| Crystal | Space group | Method | Result |
|---|---|---|---|
| Zn4AuNi5 | P4/mmm | DFT (r2SCAN) | dNN(Ni–Zn) 2.44 Å; dNN(Ni–Au) 2.66 Å |
| RuNaKF6 | P-31c | DFT (r2SCAN) | dNN(Ru–F) 1.93 Å; dNN(Na–F) 2.30 Å; dNN(K–F) 2.65 Å |
| Ga5MoSc2 | I4mm | DFT (r2SCAN) | dNN(Mo–Ga) 2.59 Å; minimum Ga–Ga interatomic distance 2.60 Å; dNN(Sc–Ga) 2.80 Å |
| BiInCa | Cmcm | r2SCAN+rVV10 | minimum In–In interatomic distance 2.81 Å; dNN(In–Bi) 2.99 Å; dNN(Ca–Bi) 3.23 Å |
| CrLiKSe3 | P21/m | DFT (r2SCAN) | dNN(Li–Se) 2.41 Å; dNN(Cr–Se) 2.53 Å; dNN(K–Se) 3.28 Å |
| Al4Ru5Cr | P4/mmm | DFT (r2SCAN) | dNN(Ru–Al) 2.55 Å; dNN(Cr–Ru) 2.57 Å |
| RbPuSnI6 | P312 | r2SCAN+rVV10 | dNN(Pu–I) 3.10 Å; dNN(Sn–I) 3.16 Å; dNN(Rb–I) 3.59 Å |
| NpMgRa2O6 | Fm-3m | DFT (r2SCAN) | dNN(Np–O) 2.08 Å; dNN(Mg–O) 2.16 Å; dNN(Ra–O) 3.00 Å |